{"formula": "Ag grown pseudomorphically on the clean (100) surface of cubic TaN", "xc": "r2SCAN+rVV10", "remark": "this method missed its lab check on wetting; depends on the slab's thickness, as the crystal is unstable; includes a change of the substrate itself; a soft, vacancy-free slab, unlike the real crystal", "energy per atom to add ML 1, referenced to strain-free bulk metal (negative if wetting) [eV]": 0.47, "Δγ = (E_ML/sub − E_sub − N E_bulk)/A [J/m^2]": 0.78}